Simulation summary

When the reaction [C4H7O2]* + Ru(tmm)(CO)3 → [C4H7O2]Ru(tmm)(CO)2* + CO (Ru(tmm)(CO)3 = tricarbonyl(trimethylenemethane)ruthenium) at a full inhibitor layer of butanoic acid (bound by nPrCOOH + OH* → C4H7O2* + H2O; 0.7 per nm²) on SiOCH model surface of methylated a-SiO₂ (2.8 Si-CH₃/nm², 1.4 OH/nm²) (supercell area of 1.45 nm²) is calculated with HSE06-D3(BJ)//r2SCAN+rVV10 (remark: not checked against measurements; an unconfirmed saddle; one patch of a glass that a learned potential made; the slab may have a lower form), the apparent barrier (transition state vs. separated reactants) is 1.37 eV and the activation energy E_a referenced to the adsorbed state is 2.00 eV.
We ran rev-vdW-DF2//r2SCAN+rVV10 on the reaction HfCl4 → HfCl3* + Cl* at a full inhibitor layer of N,N-dimethylaniline (bound by PhNMe2 → C8H10N* + ½ H2; 1.9 per nm²), less one molecule per cell, on bare ruthenium(0001) (supercell area of 1.57 nm²) (remark: not checked against measurements; from a constrained structure, not a true saddle) and found that its apparent barrier (transition state vs. separated reactants) is -2.74 eV, its activation energy E_a referenced to the adsorbed state is 0.05 eV and its inhibitor-induced shift in transition-state energy (inhibited minus uninhibited surface, each at its best site) is -0.41 eV.
We ran optB88-vdW//r2SCAN+rVV10 on the reaction N-H* + Ru(EtCp)2 → N-Ru(EtCp)* + EtCpH (Ru(EtCp)2 = bis(ethylcyclopentadienyl)ruthenium) at a full inhibitor layer of HCOOH (bound by HCOOH + NH2* → CHO2* + NH3; 4.3 per nm²) on amorphous Si₃N₄ with 4.3×10¹⁴ cm⁻² NH₂ and 4.3×10¹⁴ cm⁻² NH (supercell area of 1.16 nm²) (remark: not checked against measurements; its edge-sharing tetrahedra may be unusually reactive; one patch of a glass that a learned potential made; the slab has a lower form) and found that its apparent barrier (transition state vs. separated reactants) is 1.42 eV, its activation energy E_a referenced to the adsorbed state is 2.73 eV, its inhibitor-induced shift in transition-state energy (inhibited minus uninhibited surface, each at its best site) is 0.12 eV, its adsorbed-product state energy with respect to the isolated reactants is 0.41 eV and its reaction energy from the separated reactants to the separated products is 1.87 eV.
We ran r2SCAN+rVV10 on the reaction [C6H6N]* + MoCl5 → Cl* + [C6H6N]MoCl4 at a full inhibitor layer of aniline (bound by aniline → C6H6N* + ½ H2; 4.5 per nm²) on clean TiN (100) facet (supercell area of 1.78 nm²) (remark: not checked against measurements; other bonds change too; the top may be a constrained point on the way into the layer) and found that its apparent barrier (transition state vs. separated reactants) is 0.50 eV.